Computed values

## product complex for the gas-phase silylation reaction SnCl₂ + Si₂H₆ → Sn(SiH₃)Cl + SiH₃Cl, S = 0
ωB97X-D3(BJ) results
S_rel (298 K, 1 bar, separated reactants as zero): -132.6 J/(mol K)
Hirshfeld fragment charge (first reactant): -0.04 e

## gas-phase reaction W(OEt)6 + H2O → W(OH)(OEt)5 + EtOH
r2SCAN-D4//PBE0-D3(BJ) results
remark: not checked against measurements; the barrier from the reactants' complex may be much higher
ΔH‡ (298 K), one step, relative to separated reactants: 52.6 kJ/mol

## gaseous Cu(hfac)(py), hfac: hexafluoroacetylacetonato, py: pyridine
PBE0-D3(BJ) results
r_min(Cu–O), centre to ligand: 1.870 Å
longest center-to-ligand Cu-O distance: 2.192 Å
Cu-N bond distance, center to ligand: 1.888 Å
q_IAO of the central Cu: 0.67 e
atoms-in-molecules (AIM) charge of the central Cu atom: 0.69 e

## beta-trisilicon tetranitride (P6₃/m), Fe-on-Si substitution, N↑ − N↓ equivalent to 5 μB at q = -1 and 4 μB at q = -2
HSE06 results
ΔQ (-1/-2): 0.74 amu^½ Å
peak atomic displacement for the -1/-2 charge-state pair: 0.07 Å

## atomically adsorbed oxygen on bare α-MoO₃(010), coverage of 0.77 × 10¹⁴ cm⁻²
r2SCAN+rVV10 results
remark: not checked against measurements
ΔE_ads (negative means binding): -2.08 eV
adsorption energy E_ads, with ½ E(O₂) as the adsorbate reference: 0.75 eV

## MoCl₄ on H/Mo(110) at an H precoverage of 10.7 atoms/nm², supercell area of 1.12 nm²
optB88-vdW//rev-vdW-DF2 results
remark: the same calculation in rev-vdW-DF2 missed its lab check on clean surfaces; it may split as it lands
binding energy to the surface (negative if bound): -4.31 eV

## an isolated pair of neutral Mn and Zr atoms, lowest electronic state found, spin-unrestricted
scalar-relativistic r2SCAN results
N↑ − N↓ at 1.2 Å separation: 1
N↑ − N↓ at 1.3 Å separation: 1
N↑ − N↓ at 1.4 Å separation: 1
N↑ − N↓ at 1.5 Å separation: 1
N↑ − N↓ at 1.6 Å separation: 1

## otherwise H-covered Si(001)-2×1 with unrebonded SB steps, reaction PH2* + H* → PH* + H2(g) (elimination from an adsorbed fragment; the group's H leaves with the other site's H, and its P atom bonds to that site) at two neighbouring atoms of a step's edge (Si-PH2 and Si-H), 4.73 nm² cell
HSE06-D3(BJ)//r2SCAN+rVV10 with a CCSD(T) cluster correction results
remark: not checked against measurements
reaction energy with products at infinite separation: 1.24 eV
reaction energy to the adsorbed products, before desorption: 1.18 eV
desorption energy of the gaseous product: 0.07 eV

## pre-reaction complex of the gas-phase ligand exchange SiH₂Cl₂ + AlCl₃ → SiHCl₃ + AlHCl₂, S = 0
ωB97X-D3(BJ) results
S_rel (298 K, 1 bar, separated reactants as zero): -147.3 J/(mol K)
d(Cl–Al) of the additional bond between the reactants: 2.42 Å
Mayer bond order of the additional Cl–Al bond between the two reactants: 0.47
Hirshfeld fragment charge (first reactant): 0.24 e

## TaCl₅/m-HfO₂(-111) adsorption system, fluorinated surface with 18.3 fluorine atoms/nm², adsorbed as the whole molecule, 0.76 per square nanometre
HSE06-D3//r2SCAN+rVV10 results
remark: not checked against measurements; partly dissociated, with a bond stretched by over 18%; the surface is metastable, as it has a lower form; a bond of the surface opens
ΔE_ads (negative means binding): -1.39 eV

## Na and Al co-doped wurtzite ZnO (4.17% and 4.17% of cation sites, respectively), fully relaxed Zn₄₄Na₂Al₂O₄₈ supercell, one special quasi-random structure
HSE06 results
remark: not checked against measurements
square of the thickness-mode electromechanical coupling factor k_t: 7.2 %

## 4H-SiC (P63mc), Cu on C's site, 4H polytype, quasi-cubic (k) C site, charge +3, Cu relaxed off the site, no free-carrier scattering, 1e20 defects/cm³
r2SCAN + T-matrix and Boltzmann transport results
remark: this method missed its lab check on dopants that give free carriers
⟨τ_ph-def⁻¹⟩ at 2 THz (mass difference only): 0.27 ns⁻¹
⟨τ_ph-def⁻¹⟩ at 3 THz (mass difference only): 1.7 ns⁻¹
⟨τ_ph-def⁻¹⟩ at 4 THz (mass difference only): 7.2 ns⁻¹
⟨τ_ph-def⁻¹⟩ at 6 THz (mass difference only): 110 ns⁻¹
⟨τ_ph-def⁻¹⟩ at 8 THz (mass difference only): 130 ns⁻¹
⟨τ_ph-def⁻¹⟩ at 12 THz (mass difference only): 57 ns⁻¹

## a-SiO₂ slab with 4.1 surface OH per nm², bis(ethylcyclopentadienyl)ruthenium adsorbed on a full inhibitor layer of (dimethylamino)trimethylsilane (bound by SiMe3(NMe2) + H* → SiC3H9* + C2H7N; 2.8 per nm²), less one molecule per cell,, surface cell area 1.45 nm²
HSE06-D3(BJ)//r2SCAN+rVV10 results
remark: not checked against measurements; one patch of a glass that a learned potential made; the slab has a lower form
molecular E_ads, negative for exothermic adsorption: -0.84 eV

## gas-phase reaction CrO2(NMe2)2 → CrO2H(NMe2) + MeN=CH2
transition-state theory on CCSD(T)//PBE0-D3(BJ) results
remark: not checked against measurements
log10 of the first-order rate coefficient at the high-pressure limit, in s⁻¹, at 200 °C: -9.9
log10 of the first-order rate coefficient at the high-pressure limit, in s⁻¹, at 300 °C: -5.8
log10 of the first-order rate coefficient at the high-pressure limit, in s⁻¹, at 400 °C: -3.0

## O vacancy in the near-interface region of crystalline monoclinic HfO₂(001) on amorphous SiO₂, in monoclinic HfO₂, 5.9 Å from interface 2, at a 3-Hf coordinated site
TASK results
remark: one site in one model; shallow levels aren't counted
preferred charge state with E_F at the top of the valence band of monoclinic HfO₂: 2 e
charge state of lowest formation energy, Fermi level at the CBM of monoclinic HfO₂: -2 e

## free-standing (001) slab of polar orthorhombic (Pca21) ZrO₂ with 6 cation layers, polar axis along c, 1×2 cell, F⁻ adsorption on the positive face and F-for-O substitution on the negative face, 3 of each per 53 Å² cell
r2SCAN+rVV10 results
remark: not checked against measurements; includes the effect of the field from its faces' net charge; rough, as the bare film leaves this phase
reaction energy per pair of surface charges added to the bare film, consuming HF and releasing H₂O (negative = favorable): -2.841 eV

## gas-phase dissociation WCp(NO)⁻ → W(NO)⁻ + Cp
ωB97M-V//ωB97X-D3(BJ) results
remark: not checked against measurements; a ground state's spin is unsure; spin-contaminated
0 K dissociation energy: 3.95 eV

## tetragonal P42/nmc Hf₀.₅Zr₀.₅O₂ with Al and Ta substituting 6.25% and 6.25% of the cations, respectively, Hf₁₄Zr₁₄Al₂Ta₂O₆₄ SQS supercell, one configuration, matched to the polar phase's (001) plane at +2% biaxial strain, own lowest-energy orientation
r2SCAN results
remark: not checked against measurements; the tetragonal cell is distorted, and is tetragonal only on average
theoretical electronic band gap (counting any defect levels): 4.47 eV

## bare W(110), recoil ejection of W from the surface, kick along the outward normal to the W atom, which has 10 W-W bonds to the surface and is outermost, 0.85 nm² cell at 0 K
PBEsol on r2SCAN geometries results
remark: the same calculation in r2SCAN missed its lab check on differences between elements' cohesive energies; the free atom's calculated spin isn't the real one's
energy required to fully detach neutral W without re-optimisation of any atomic positions: 11.37 eV

## reaction Bi(SiH₃)₂(g) + e⁻ → Bi(SiH₃)(g) + SiH₃⁺(g) + 2e⁻
B2GP-PLYP-D3(BJ)//ωB97X-D3(BJ) results
remark: not checked against measurements
reaction threshold energy from thermochemistry at 0 K: 10.02 eV

## antipolar o-Hf₀.₅Zr₀.₅O₂ (Pbca) with 6.25% Y cation substitution compensated by 1.56% vacancies on the O sublattice, Hf₁₅Zr₁₅Y₂O₆₃ SQS supercell, one configuration, matched to the polar phase's (001) plane at +3% biaxial strain, own lowest-energy orientation
LDA results
remark: not checked against measurements
minimum pseudocubic lattice parameter: 4.861 Å
length of the middle pseudocubic axis: 5.163 Å
largest of the three pseudocubic cell lengths: 5.363 Å

## corundum (aluminium oxide), N-on-O substitution, charge +3, C1 symmetry, atom: the defect's N, with 2 O and 3 Al as neighbours
r2SCAN results
remark: the structure may be metastable in r2SCAN
largest wavenumber from the one-atom partial Hessian (rest of the lattice frozen): 756 cm^-1
Einstein wavenumber along the intermediate principal axis (all other atoms fixed): 615 cm^-1
lowest principal Einstein frequency of the atom with the rest of the lattice held fixed: 586 cm^-1

## the reaction CHNH2* → NH2* + CH* on Co/Si-terminated CoSi2(110)
RPBE//rev-vdW-DF2 results
remark: not checked against measurements
ΔE_rxn (species adsorbed separately): -0.75 eV

## N occupying the oxygen site in amorphous 4:1:1 In-Ga-Zn oxide, O site, originally CN = 3 with r(O–In) = 2.08, 2.12, 2.13 Å
r2SCAN results
remark: a learned potential made the glass; not checked against measurements, and a related check on crystals missed; one site in one model; in a larger cell the conduction band may take its electrons
reaction energy ΔE for V_O (charge 0) + ½N₂ → filled site (charge -1) with E_F at the conduction band minimum (negative if favourable): 1.79 eV
reaction energy ΔE for V_O (charge +2) + ½N₂ → filled site (charge -1) with E_F at the conduction band minimum (negative if favourable): 2.64 eV

## CH₂CH adsorbed on the Ir (111) facet
rev-vdW-DF2 results
remark: some starts fell apart, so it may be short-lived
smallest bond length between C of the adsorbate and Ir of the surface: 2.09 Å
r(C–H) within the adsorbate: 1.10 Å
d(C–C) in the adsorbate: 1.48 Å

## Cu₂O(100) with 5.6 bridging OH/nm² (model of native copper oxide), bis(ethylcyclopentadienyl)ruthenium adsorbed on a full inhibitor layer of acetylacetone (enol) (bound by Hacac + OH* → C5H7O2* + H2O; 2.8 per nm²), surface cell area 1.43 nm²
rev-vdW-DF2//r2SCAN+rVV10 results
remark: not checked against measurements
molecular E_ads, negative for exothermic adsorption: -0.55 eV

## ionizing electron–VO(OH) collision in the gas phase that yields the VO cation, a neutral OH fragment and 2 free electrons
r2SCAN-D4//ωB97X-D3(BJ) results
remark: not checked against measurements
reaction threshold energy from thermochemistry at 0 K: 11.85 eV

## the reaction Ru(tmm)(CO)3* → Ru(CO)3* + tmm* on Ru(10-15), tmm: trimethylenemethane
optB88-vdW//rev-vdW-DF2 results
remark: the same calculation in rev-vdW-DF2 missed its lab check; an earlier saddle may be higher; it probably has a faster way to split; no saddle was found on the path
barrier along the proposed path, relative to the adsorbed reactant: 0.34 eV
top of the proposed energy profile, with the gas-phase reactant as the zero of energy: -4.24 eV

## gas-phase oxidative-addition pathway from RhH(CO)₃ + NH₃ to RhH₂(NH₂)(CO)₃
ωB97X-D3(BJ) results
entropy of activation at 298 K with respect to the free reactants (singlet channel, 1 bar standard state): -139.4 J/(mol K)
change in zero-point energy on going from the free reactants to the singlet transition state: -1.9 kJ/mol

## CH₃C(O)₂CHC(CH₃)O* → acac* + O* on the Rh(211) surface, acac: acetylacetonate
harmonic transition-state theory on r2SCAN+rVV10//rev-vdW-DF2 results
remark: the same calculation in rev-vdW-DF2 missed its lab check on barriers; the slab's lower magnetic state isn't used
log10 of the forward rate constant in s⁻¹ at 200 °C: 7.4
log10 of the forward rate constant in s⁻¹ at 300 °C: 8.4
log10 of the forward rate constant in s⁻¹ at 400 °C: 9.1
lg(k_rev/s⁻¹) at 300 °C, site-normalised, unit coverages: 0.9

## hydrogen-passivated Si₀.₅Ge₀.₅(100)-2×1 surface (one H on each dimer atom), O atom (in C4H12HfO4; bonded to C and Hf; O-C 1.40 Å, O-Hf 1.95 Å) of reacted Hf(OMe)4 (inserted into a surface Ge-Si bond), coverage 0.82 × 10¹⁴ cm⁻²
PBEsol ΔSCF on r2SCAN+rVV10 geometries results
remark: its lab check passed, but had no case like this; one random arrangement of the alloy; other products may be lower
O 1s core-level binding energy (CLBE, from the surface's pre-adsorption vacuum level, aligned to one measured peak): 536.04 eV

## anatase titania, Fe-on-Ti substitution, charge +1, spin 3/2, about D2d symmetry, nucleus: O with 1 Fe at 1.85 Å and 2 Ti at 1.98 Å, 1.85 Å from the atom with the most spin, mean of 2 alike
HSE06 results
remark: a lower, rearranged state exists
¹⁷O principal hyperfine coupling constant (smallest in magnitude): -3.37 MHz
principal component of A(¹⁷O) with the second-largest magnitude: 8.44 MHz
¹⁷O principal hyperfine coupling constant (largest in magnitude): -17.4 MHz
core spin-polarisation contribution to A_iso(¹⁷O): 0.53 MHz